Ba2RuO5 (I4mm) was studied in r²SCAN, where its peak electromechanical coupling k² of the shear thickness mode equals 4.1 %, its maximum effective transverse piezoelectric coefficient e$_{31}$,f equals 0.05 C/m2 and its max. energy harvesting FoM equals 0.03 GPa.